Simulation summary

* initially clean m-HfO2(-111) carrying 1.5 added HF per nm², recoil ejection of F from the surface, 1.31 nm² slab at 0 K, F launched along the outward normal from 0.07 Å below the top atom, 1 bond to substrate Hf: r2SCAN molecular dynamics (remark: not checked against measurements; it probably comes clear as an ion, and the cost of making it neutral is counted; from the kinematics of one elastic head-on hit from behind, so not a sputtering threshold) E_min for He ions to deliver the threshold recoil 13.6 eV, E_min for Ne ions to deliver the threshold recoil 7.83 eV, E_min for Ar ions to deliver the threshold recoil 8.96 eV, E_min for Kr ions to deliver the threshold recoil 13.0 eV, E_min for Xe ions to deliver the threshold recoil 17.7 eV, minimum electron kinetic energy needed to reach the recoil threshold 63.8 keV